DFT results

N4 Sr2 Ti1 Zr1 (space group #99)
functional: DFT (LDA)
harmonic mean of the directional hole effective masses: 0.463 m₀

Cu2 La1 O4 Sc1 (space group #164)
functional: EV93
remark: doubtful
harmonic mean of the directional hole effective masses: 1.553 m₀

ordered In$_{0.5}$Ga$_{0.5}$Se (space group #15)
functional: DFT-r2SCAN
harmonic mean of the directional hole effective masses: 0.439 m₀

Al1 Ir1 Li1 Ta1 (space group #216)
functional: DFT-PBEsol
harmonic mean of the directional hole effective masses: 0.272 m₀
G$_{Hill}$: 106.0 GPa
aggregate Young's modulus Y (VRH): 268.3 GPa
elastic stiffness coefficient c$_{11}$: 278.5 GPa
elastic stiffness coefficient c$_{12}$: 147.0 GPa